Task: estimate the harmonic transition-state theory on rev-vdW-DF2 result for the reaction Sc(MeCp)3* → Sc(cyclo[C(CH2)CHCHCHCH])(MeCp)2* + H* on Al/Sc-terminated Al3Sc(111) precovered with 2.5 CH3CH(CH2)CH3 per nm² (2.03 nm² cell) (remark: this method missed its lab check on clean surfaces' barriers; the surface itself rearranges; the layer rearranges into a higher form than its reference, and a lower one may exist; may be too fast, as any rise to the separated fragments isn't counted).
Answer: log10(k_f/s⁻¹) at 200 °C 0.7, log10(k_f/s⁻¹) at 300 °C 2.8 and log10(k_f/s⁻¹) at 400 °C 4.3

Task: estimate the LAK on r2SCAN geometries result for a Ga atom (bonded to 4 O; 3.93 Å from the defect) at an O vacancy holding one H (charge -1; as H on metal; the missing O was bonded to 4 Zn; nearest metals Zn at 1.9 Å, Zn at 2.0 Å, Zn at 2.1 Å, Zn at 2.2 Å and Zn at 3.4 Å) in amorphous Ga-Zn oxide (Ga:Zn = 1:5) (remark: such values missed their lab check; a learned potential made the glass; it may ionize in a larger cell; metals trap two of the electrons, and in HSE06 such forms are almost never as stable as charge +1).
Answer: ⁷¹Ga quadrupolar coupling constant C_Q 12.7 MHz

Q: What does TASK on r2SCAN geometries give for O-doped InN (P63mc, 2.78% of N sites substituted, 8.9×10²⁰ cm⁻³) (periodic array of neutral dopants, at the undoped r2SCAN lattice, no spin-orbit coupling) (remark: the same calculation in HSE06 missed its lab check)?
A: The calculated ΔE_g (undoped host, same electron density, jellium background) is -0.047 eV, the increase in the optical gap ΔE_g,opt (undoped host, equal electron density in jellium) is 1.662 eV, the Drude effective mass of the pure host with as many conduction electrons on a homogeneous positive background is 0.391 m_e and the bare free-carrier plasmon energy of the impurity-free host with the same number of added electrons in jellium is 1.77 eV.

Q: What does HSE06 on r2SCAN+rVV10 geometries give for Be-doped polar orthorhombic HfO2 (Pca2₁) with Be on 3.12% of cation sites and charge-compensating vacancies on 1.56% of O sites (clamped to the polar phase's (111) plane at -2% biaxial strain, in its own lowest orientation, one quasi-random Hf31BeO63 cell) (remark: not checked against measurements)?
A: The calculated energy gap (counting any defect levels) is 5.3 eV.

Task: estimate the transition-state theory on r2SCAN+rVV10 result for a V adatom on Cu(111) (remark: this method missed its lab check on barriers; only a scale, as the barrier is under 3 kT).
Answer: adatom hop rate per path along the easy diffusion direction at 25 °C 4.2e+11 s⁻¹, adatom hop rate per path along the easy diffusion direction at 100 °C 5.7e+11 s⁻¹, adatom hop rate per path along the easy diffusion direction at 250 °C 7.9e+11 s⁻¹ and adatom hop rate per path along the easy diffusion direction at 400 °C 9.4e+11 s⁻¹

Q: What does rev-vdW-DF2//r2SCAN+rVV10 give for the etch step (*O)2SiF2 + HCl(g) + NH3(g) → (*O)SiClF2 + *OH + NH3(g) (HCl breaking the Si-O back bond, with NH3 as the proton's relay) on α-quartz SiO2(0001) with 9.7 geminal silanols per nm² (1.44 nm² cell) (remark: r2SCAN+rVV10 missed its lab check on barriers; a higher saddle may lie on the way; the saddle covers only a later part of the step)?
A: The ΔE_TS vs. isolated reactants is 0.29 eV.

Task: estimate the HSE06 on r2SCAN geometries result for Pb-doped InGaZnO4 (R3m, 11.1% of Zn sites substituted, 1.4×10²¹ cm⁻³) (crystal with Ga and Zn in separate layers, periodic array of neutral dopants, at the undoped r2SCAN lattice, no spin-orbit coupling) (remark: not checked against measurements).
Answer: change in VBM energy due to doping, with the host atom cores as reference -0.078 eV, VBM spectral weight 86 % and Pb-projected weight of the valence-band edge 0.4 %

Task: estimate the r²SCAN result for fluorine replacing oxygen neighboring interstitial hydrogen in rhombohedral AlLaO3 (space group R-3c) (charge 0).
Answer: q_Bader(La) for one atom 4.9 Å from the defect center 2.14 e and q_Bader(O) for one atom 5.3 Å from the defect center -1.54 e